BaTiAs2O8 [P-3], +3% biaxial strain in the (0001) plane / MACE-MPA-0 (machine-learned potential) / cell volume per atom: 15.5 Å3/atom
Au3NbSeTe3 [R3m] / r2SCAN / ΘD (elastic): 159.0 K